Simulation summary

The (010) face of Ca1 Mg1 N4 Si2 [Pc] was studied in r²SCAN (remark: on (010), C next to Ca, H to Ca and N), where its r2SCAN activation energy for CH₄ dissociation from the gas phase equals 0.55 eV, its kinetic barrier to dissociation of surface-bound CH₄ with the r2SCAN meta-GGA equals 0.72 eV and its DFT-r2SCAN transition-state energy for bond cleavage in CH₄ equals 0.55 eV.
The (0001) face of In4 Ni8 Ta1 Te8 [P6₃/mmc] was studied in r²SCAN (remark: on (0001), next to Ta), where its r2SCAN activation energy for CH₄ dissociation from the gas phase equals 0.34 eV, its kinetic barrier to dissociation of surface-bound CH₄ with the r2SCAN meta-GGA equals 0.84 eV, its DFT-r2SCAN transition-state energy for bond cleavage in CH₄ equals 0.34 eV and its r2SCAN dissociative adsorption energy of CH₄ (adjacent fragments) equals -0.76 eV.